First-principles data

crystal  symmetry  theory  result
Ni₄TaB₂  No. 65  r2SCAN  CIELAB lightness L* 83; CIELAB a* -1; CIE b* 6; metric chroma C*_ab 6
Co₃Cr₃B₈  No. 25  r2SCAN  PDOS(E_F) of chromium 3d orbitals per eV per atom of Cr 0.92; PDOS(E_F) of cobalt 3d orbitals per eV per atom of Co 0.62; PDOS(E_F) of boron 2p orbitals per eV per atom of B 0.076
Sn₅Ga₂La₄  No. 10  r2SCAN  ħω_p (intraband, unscreened) 2.94 eV; unscreened plasma energy (minimum over polarisation directions) 2.45 eV; ħω of the lowest plasmon 12.84 eV; plasmonic FOM (−Re ε/Im ε) at 633 nm 0.00; α_s (opaque sample) 45 %; T_vis of a 10 nm film 24 %
Ga₃Au₄MgLa₂  No. 115  r2SCAN  Im ε_inter at ħω = 0.5 eV 98; Im ε_inter at ħω = 0.75 eV 41; Im ε_inter at ħω = 1 eV 25; Im ε_inter at ħω = 1.25 eV 22; Im ε_inter at ħω = 1.5 eV 18; Im ε_inter at ħω = 2 eV 16
FeCr₃Ti₂  No. 166  r2SCAN  absolute value of the nuclear quadrupole coupling constant of chromium 9.03 MHz; highest nuclear quadrupole resonance frequency of chromium 4.53 MHz; main component V_zz of the EFG tensor at Fe -4.25 ×10²¹ V/m²; quadrupole asymmetry parameter for iron 0.38
PtIr₂  No. 139  r2SCAN  atomic volume 14.6 Å^3/atom
ZnNi₄V  No. 12  r2SCAN  d_NN(Ni–Ni) 2.46 Å; distance between the nearest nickel and zinc atoms 2.50 Å; distance between the nearest vanadium and nickel atoms 2.50 Å
NpTlBr₄  No. 15  r²SCAN+rVV10  absolute local spin moment on Np including SOC 3.62 μ_B; total spin magnetization with SOC 3.88 μB per formula unit
CeLaH₂I₄  No. 187  r²SCAN+rVV10  hole effective density of states (Nv) at 300 K 2.6e+20 cm^-3; VB1–VB2 splitting in the spin channel of the VBM 1.66 eV; absolute energy difference between the majority- and minority-spin VBMs 1.61 eV
SnIn₄MnSe₈  No. 160  r²SCAN+rVV10  site-resolved magnetic moment (Mn) 4.31 μ_B
Pd6InAl  P4/mmm  r2SCAN  density of states at the Fermi energy 0.74 per eV per atom
ZnAu₆Ag₅  No. 65  r2SCAN  CIELAB lightness L* 93; CIELAB a* -4; CIE b* 32; metric chroma C*_ab 32
AgNb4O9(AsO4)  Cmcm  r2SCAN  ΔE_f -2.40 eV per atom
MgCa₂SbN  No. 123  r2SCAN  incompressibility 68 GPa
C₇H₄AgBrO₃  No. 14  HSE06  calculated minimum vertical gap between the valence and conduction bands 3.64 eV; calculated band gap with SOC 3.58 eV
Pt₂RhGe₃  No. 167  r2SCAN  incompressibility 171 GPa
Ag5Au6Al  Cmmm  r2SCAN  calculated band gap with SOC 0.00 eV
Ga₈Fe₄Y  No. 139  r2SCAN  Y 4d orbital occupancy per atom 2.3; Y 4d-band center vs. E_F (occupied states) -2.76 eV; Fe 3d orbital occupancy per atom 6.8; Fe 3d-band center vs. E_F (occupied states) -2.38 eV; Ga 4s orbital occupancy per atom 1.1; Ga 4s-band center vs. E_F (occupied states) -6.91 eV
LaZnSn  P63/mmc  r2SCAN  reflectance at a wavelength of 450 nm 48 %; reflectance at a wavelength of 550 nm 51 %; reflectance at a wavelength of 633 nm 54 %; reflectance at a wavelength of 650 nm 54 %
LiTlMnCl6  P312  r²SCAN+U+rVV10  VB1–VB2 splitting in the spin channel of the VBM 0.00 eV
CuIrLaCa  No. 38  r2SCAN  average Bader volume of Ca 14.8 Å3; average Bader volume of La 23.6 Å3; average Bader volume of Ir 31.2 Å3; average Bader volume of Cu 24.5 Å3
Pt₄La₂Ge₃As  No. 115  r2SCAN  electronic density of states N(E_F) with SO coupling 0.59 per eV per atom
PuCu₂Li₂Se₄  No. 12  r2SCAN  plasma energy ħω_p 0.64 eV; RMS Fermi velocity 1.03 ×10⁵ m/s; product of electrical resistivity ρ and carrier mean free path λ 187 ×10⁻¹⁶ Ω m²; plasma frequency along the direction where it is lowest 0.19 eV; maximum plasma frequency 1.07 eV; ρλ product along the best axis 73.6 ×10⁻¹⁶ Ω m²
GaAu₆Ba  No. 166  r2SCAN  atomic volume 22.6 Å^3/atom
Zn₄Au₃  No. 71  r2SCAN  resistivity–mean free path product along the worst axis 12.5 ×10⁻¹⁶ Ω m²
FeTi₅P₆O₂₄  No. 1  r²SCAN+U  shear modulus μ 35.2 GPa; modulus of elasticity in tension 96.9 GPa; ν 0.38; crystallographic density D_x 3.25 g/cc; bulk modulus 127 GPa; universal anisotropy 1.7
Mo₃Mg₂Tl₂O₁₂  No. 198  r2SCAN  energy separation between the two highest valence bands 0.00 eV
CdHgTe₂  No. 122  r²SCAN+rVV10  bandgap pressure coefficient α_P 65.5 meV/GPa; calculated slope of E_g versus the natural logarithm of volume -2.82 eV; calculated volume deformation potential of the minimum direct band gap -2.82 eV; bulk modulus 43.0 GPa
C₁₆H₁₂N₂O  No. 1  r²SCAN+rVV10  E_above_hull 247 meV per atom; crystal binding energy relative to isolated atoms 5.28 eV per atom; crystallographic density D_x 1.29 g/cc
AuLaBaSe₃  No. 11  HSE06  calculated band gap 1.42 eV
VAm₂MgO₆  No. 12  r²SCAN+U  saturation magnetic polarisation J_s 1.31 T
Ag₂Mg₇La₃  No. 166  r2SCAN  distance between the nearest magnesium and silver atoms 2.84 Å; d_NN(Mg–Mg) 3.03 Å; distance between the nearest lanthanum and silver atoms 3.51 Å; distance between the nearest lanthanum and magnesium atoms 3.56 Å